Computed values

- low-density non-crystalline InGaZnO<sub>4</sub> (mass density 5.24 g/cm³), O atom (bonded to 1 In, 1 Ga and 1 Zn; 3.39 Å from the defect) at an O vacancy (charge 0; the missing O was bonded to 2 In and 2 Zn; nearest metals In at 1.7 Å, Zn at 1.9 Å, In at 2.1 Å, Zn at 2.1 Å and Ga at 3.4 Å): r2SCAN (remark: such values missed their lab check; a learned potential made the glass; the sign means little, as η is near 1) ¹⁷O quadrupolar coupling constant C_Q -3.19 MHz, electric field gradient asymmetry parameter 0.95
- amorphous Ga-Zn mixed oxide with a molar Ga-to-Zn ratio of 1:5, O atom (bonded to 1 Ga and 2 Zn at 1.81 to 2.01 Å), non-defective cell, melt-quench realization 2: HSE06 on r2SCAN geometries (remark: such values missed their lab check; a learned potential made the glass) ¹⁷O quadrupolar coupling constant C_Q 4.76 MHz